DFT results

Formula, Functional, Result
GaSb(110)/K2Se(110) junction, r2SCAN+rVV10 with HSE06 band edges, valence band offset of GaSb with respect to K2Se 2.08 eV; conduction band offset of GaSb with respect to K2Se -0.262 eV
SrS(100)/NaInSe2(11-20) junction, r2SCAN+rVV10 with HSE06 band edges, valence band offset of SrS with respect to NaInSe2 -0.116 eV; conduction band offset of SrS with respect to NaInSe2 1.52 eV
BaF2(111)/CaMoO4(001) junction, r2SCAN+rVV10 with HSE06 band edges, valence band offset of BaF2 with respect to CaMoO4 -1.70 eV; conduction band offset of BaF2 with respect to CaMoO4 2.32 eV
Y2SiO5(10-1)/SnO2(110) junction, r2SCAN+rVV10 with HSE06 band edges, valence band offset of Y2SiO5 with respect to SnO2 0.208 eV; conduction band offset of Y2SiO5 with respect to SnO2 3.92 eV